{"formula": "La2MnAu3Ge4", "sg": "P-4m2", "case": "neutral Ge-on-Au antisite (4-fold site), 30 atoms per supercell", "xc": "TM", "N(E) within ~0.4 eV of EF [states/eV per atom]": 0.472, "spin polarisation near the Fermi level [%]": -25.63, "net spin magnetization integrated over the cell [Bohr magnetons]": 11.21, "max. atomic spin moment ms [Bohr magnetons]": 3.642}